LiYAs2 in #11 (non-spin-polarized) was studied in r²SCAN, where its bulk elastic modulus equals 68 GPa.